Simulation summary

PBE gives TiMnRh2 (Fm-3m) a theoretical density of 8.83 g/cm³, an energy above the convex hull of competing phases of 8 meV/atom, an energy of cohesion of 5.71 eV per atom and a density of states at the Fermi level of 0.31 per eV per atom. r²SCAN+rVV10 gives cesium europium tribromide (Pnma, orthorhombic) a theoretical density of 4.46 g/cm³, an energy above the convex hull of competing phases of 19 meV/atom and an energy of cohesion of 3.75 eV per atom. r2SCAN predicts that RbCr2NS2 (P4/mmm, tetragonal) has a theoretical density of 4.09 g/cm³, an energy of cohesion of 4.04 eV per atom and a density of states at the Fermi level of 0.42 per eV per atom. r2SCAN predicts that Mn2TaO6 (manganese tantalum oxide) (P4_2/mnm, tetragonal) has a theoretical density of 6.92 g/cm³, an energy of cohesion of 5.93 eV per atom and a density of states at the Fermi level of 0.173 per eV per atom.